Computed values

OH-terminated α-cristobalite SiO2(101) with 4.9 OH nm⁻² as single silanols, reaction O-AlEt2* + OH → O-AlEt(CH2CH2)* + H2O (hydrogen abstraction by a radical; following O-H* + AlEt3 → O-AlEt2* + C2H6; the grafted Al is bonded to one O and one OH of the surface), cell area 1.63 nm² / HSE06-D3(BJ)//r2SCAN+rVV10 / computed energy gap of the unreacted thin slab including surface states 5.11 eV / highest occupied level of the slab relative to the vacuum level before the reaction -6.53 eV / slab ε_LUMO referenced to the vacuum level (before reaction) -1.42 eV / computed HOMO–LUMO gap of the thin slab after reaction (including surface states, any gaseous by-product removed) 3.16 eV / vacuum-aligned highest occupied eigenvalue of the slab in the final state without any gas-phase product -4.66 eV / post-reaction slab LUMO (vs. vacuum, any volatile product removed) -1.50 eV
the reaction RhCl(CO)2* → RhCl(CO)* + CO* on Al/Rh-terminated RhAl(110) precovered with 15.8 Al per nm², 1.01 nm² cell / harmonic transition-state theory on optB88-vdW//rev-vdW-DF2 (remark: the same calculation in rev-vdW-DF2 missed its lab check on clean surfaces' barriers; the surface itself rearranges; a bond is so stretched that an adsorbate may be little more than its pieces; an adsorbed state may be short-lived; it may split as it lands; the barrier may be far too high, as the path may not begin at the reactant's lowest pose; the saddle has no imaginary mode on a rigid slab; may be too fast, as any rise to the separated fragments isn't counted) / decadic logarithm of the forward rate coefficient in s⁻¹ at 200 °C 10.9 / decadic logarithm of the forward rate coefficient in s⁻¹ at 300 °C 11.1 / decadic logarithm of the forward rate coefficient in s⁻¹ at 400 °C 11.3